Sc3CoGa5 in P-62m was studied in DFT-r2SCAN, where its magnitude of e²qQ/h at the Co site equals 12.5 MHz and its highest nuclear quadrupole resonance frequency of cobalt equals 2.67 MHz.

Within r2SCAN+U, ZnNiTi(PO$_{4}$)$_{3}$ in R3c is found to have an ω$_{p}$ of 0.73 eV, a v$_{F}$,rms of 1.85 ×10⁵ m/s, a ρλ of 188 ×10⁻¹⁶ Ω m², a plasma frequency along the direction where it is lowest of 0.72 eV, an ω$_{p}$,max of 0.74 eV and a ρλ product along the best axis of 181 ×10⁻¹⁶ Ω m².

Within r2SCAN+U, InCrTaO$_{6}$ in P4$_{2}$nm is found to have a net magnetization of 0.22 Bohr magnetons per atom.

ScMg2Ir in Cmcm was studied in DFT-r2SCAN, where its density of states at the Fermi level equals 0.47 per eV per atom.

Within DFT-r2SCAN, FrNaPbF$_{6}$ in P312 is found to have an electric field gradient (EFG) V$_{zz}$ at lead nuclei of 2.38 ×10²¹ V/m², an electric field gradient asymmetry η at the lead nucleus of 0.00, an electric field gradient (EFG) V$_{zz}$ at fluorine nuclei of 13.0 ×10²¹ V/m² and an electric field gradient asymmetry η at the fluorine nucleus of 0.04.

Within r2SCAN+rVV10, Sr$_{8}$AsN$_{4}$ in C2/m is found to have a worst-axis ρ$_{0λ}$ of 372 ×10⁻¹⁶ Ω m² and a transport spin polarization of 1 %.

Within r2SCAN+rVV10, La$_{5}$Y$_{3}$Te$_{8}$ in R-3m (remark: metallic, and in good metals electrons carry most of the heat) is found to have a B/G ratio of 2.63, a v$_{l}$ of 3.84 km s⁻¹, a speed of sound (transverse waves) of 1.93 km s⁻¹, an average elastic wave velocity v$_{m}$ of 2.17 km s⁻¹, a θ$_{D}$ of 203 K and a lower limit of lattice thermal conductivity of 0.43 W m-1 K-1.

Within DFT-r2SCAN, MnTa$_{2}$Te$_{4}$ in C2/m is found to have an average Bader volume of Mn of 13.8 Å³, an average Bader volume of Ta of 16.4 Å³ and an average Bader volume of Te of 31.8 Å³.

Hf$_{2}$CuZn in Fm-3m was studied in DFT-r2SCAN, where its hafnium 5d occupation number per atom equals 3.4, its barycentre of the filled part of the Hf 5d band referenced to the Fermi energy equals -2.15 eV, its copper 3d occupation number per atom equals 9.6, its barycentre of the filled part of the Cu 3d band referenced to the Fermi energy equals -3.43 eV, its zinc 3d occupation number per atom equals 9.9 and its barycentre of the filled part of the Zn 3d band referenced to the Fermi energy equals -7.48 eV.

Within DFT-r2SCAN, Cs$_{2}$Pd(SeO$_{3}$)$_{2}$ in C2/m is found to have a cesium 5p occupation number per atom of 6.0, a cesium 5p band centre (filled states only, valence band top at zero) of -7.46 eV, a palladium 4d occupation number per atom of 8.6, a palladium 4d band centre (filled states only, valence band top at zero) of -1.30 eV, a selenium 4p occupation number per atom of 2.2 and a selenium 4p band centre (filled states only, valence band top at zero) of -5.29 eV.

CsMoO$_{2}$Cl$_{3}$ in Imma was studied in r2SCAN+rVV10 shifted to the HSE06 gap, where its photon energy hν at the 1 per micron onset of direct absorption equals 3.46 eV, its calculated absorption edge offset above E$_{g}$ equals 0.59 eV, its photon energy hν at the 10 per micron onset of direct absorption equals 3.55 eV, its α$_{dir}$(589 nm) equals 0.00 per μm and its limiting efficiency of a 0.5-micrometre-thick solar cell based on the direct absorption spectrum equals 1.5 %.

Within r2SCAN+rVV10 shifted to the HSE06 gap, Rb$_{2}$ICl in R-3m is found to have a refractive index extrapolated to infinite wavelength of 1.64, an electronic dielectric constant of 2.70, an optical constant n at 589 nm of 1.67, a birefringence in the long-wavelength limit of 0.008, a Δn at 589 nm of 0.009 and an Abbe value of 33.

Within DFT-r2SCAN, SrAgP2O7 in P21/c is found to have a d$_{NN}$(P–O) of 1.50 Å, a d$_{NN}$(Ag–O) of 2.11 Å and a d$_{NN}$(Sr–O) of 2.57 Å.

Within DFT-r2SCAN, CaFeRuSi$_{2}$ in I-4m2 is found to have a volume per atom of 16.3 Å³/atom.

Within DFT-r2SCAN, Sr3AuAl3Ge2 in P-62m is found to have a calculated band gap with SOC of 0.00 eV.

BaSrPt2 in P-6m2 was studied in DFT-r2SCAN, where its R at λ = 450 nm equals 37 %, its R at λ = 550 nm equals 29 %, its R at λ = 633 nm equals 30 % and its R at λ = 650 nm equals 31 %.

Within DFT-r2SCAN, Hf$_{3}$MnFe$_{2}$ in P4/mmm is found to have an electric field gradient (EFG) V$_{zz}$ at manganese nuclei of -0.64 ×10²¹ V/m², an electric field gradient asymmetry η at the manganese nucleus of 0.00, a magnitude of e²qQ/h at the Mn site of 5.10 MHz, a highest nuclear quadrupole resonance frequency of manganese of 1.53 MHz, an electric field gradient (EFG) V$_{zz}$ at iron nuclei of -0.15 ×10²¹ V/m² and an electric field gradient asymmetry η at the iron nucleus of 0.00.

K$_{2}$SrGeO$_{4}$ in I-4 was studied in DFT-r2SCAN, where its d$_{NN}$(Ge–O) equals 1.77 Å, its d$_{NN}$(Sr–O) equals 2.37 Å and its d$_{NN}$(K–O) equals 2.60 Å.

Within DFT-r2SCAN, Eu$_{2}$O$_{2}$Cl in P-3m1 is found to have a Eu local moment of 6.30 Bohr magnetons and an O local moment of -0.07 Bohr magnetons.

Within DFT-r2SCAN, Mg$_{6}$CuAg in I4/mmm is found to have a width of the photon-energy range with hyperbolic dispersion of 0.00 eV and a ⟨ε$_{2}$^inter⟩ (800–2500 nm) of 42.

YPd$_{6}$Cu$_{6}$ in Immm was studied in DFT-r2SCAN, where its interband imaginary permittivity ε″ at 3 eV equals 15 and its interband imaginary permittivity ε″ at 5 eV equals 5.0.

NaBaUN3 in C2/c was studied in DFT-r2SCAN, where its average Bader volume of Na equals 9.1 Å³, its average Bader volume of Ba equals 25.8 Å³, its average Bader volume of U equals 18.0 Å³ and its average Bader volume of N equals 18.2 Å³.

SrNiSb in P6$_{3}$/mmc was studied in r2SCAN+rVV10, where its electric field gradient (EFG) V$_{zz}$ at strontium nuclei equals -2.55 ×10²¹ V/m², its electric field gradient asymmetry η at the strontium nucleus equals 0.00, its magnitude of e²qQ/h at the Sr site equals 18.8 MHz, its highest nuclear quadrupole resonance frequency of strontium equals 3.13 MHz, its electric field gradient (EFG) V$_{zz}$ at nickel nuclei equals 0.71 ×10²¹ V/m² and its electric field gradient asymmetry η at the nickel nucleus equals 0.00.

Within DFT-r2SCAN, Zr$_{2}$RhAs in P2$_{1}$/m is found to have a density of states at the Fermi level of 0.71 per eV per atom.

ZrRuP in Pnma was studied in DFT-r2SCAN, where its magnitude of e²qQ/h at the Ru site equals 46.5 MHz, its highest nuclear quadrupole resonance frequency of ruthenium equals 13.9 MHz, its electric field gradient (EFG) V$_{zz}$ at phosphorus nuclei equals 0.77 ×10²¹ V/m² and its electric field gradient asymmetry η at the phosphorus nucleus equals 0.49.

Sc$_{4}$BiP$_{2}$ in Cmcm was studied in DFT-r2SCAN, where its real permittivity ε′ at 633 nm equals 11 and its ε$_{2}$ at 633 nm equals 12.

Within r2SCAN+rVV10, CuC4N10H10Cl2 in P-1 is found to have a second-order elastic constant C$_{11}$ of 35.7 GPa, a second-order elastic constant C$_{12}$ of 13.1 GPa, a second-order elastic constant C$_{13}$ of 13.2 GPa, a second-order elastic constant C$_{22}$ of 36.7 GPa, a second-order elastic constant C$_{23}$ of 13.0 GPa and a second-order elastic constant C$_{33}$ of 43.8 GPa.

LuRu4B4 in I41/acd was studied in DFT-r2SCAN, where its average Bader volume of Lu equals 12.9 Å³, its average Bader volume of Ru equals 14.6 Å³ and its average Bader volume of B equals 7.8 Å³.

FePt$_{5}$Sb in P4/mmm was studied in DFT-r2SCAN, where its net magnetization equals 0.00 Bohr magnetons per atom.

Within DFT-r2SCAN, Sr$_{4}$PdAg$_{3}$ in Pmm2 is found to have a volume per atom of 30.5 Å³/atom.

Within r2SCAN+U+rVV10, K$_{3}$Cr$_{2}$Br$_{9}$ in P6$_{3}$/m is found to have a net magnetization of 0.00 Bohr magnetons per atom.

Within DFT-r2SCAN, Sc$_{6}$GeSb$_{2}$Te$_{3}$ in C2/m is found to have an electric field gradient (EFG) V$_{zz}$ at germanium nuclei of -1.32 ×10²¹ V/m², an electric field gradient asymmetry η at the germanium nucleus of 0.63, a magnitude of e²qQ/h at the Ge site of 6.25 MHz, a highest nuclear quadrupole resonance frequency of germanium of 1.01 MHz, an electric field gradient (EFG) V$_{zz}$ at antimony nuclei of 0.77 ×10²¹ V/m² and an electric field gradient asymmetry η at the antimony nucleus of 0.41.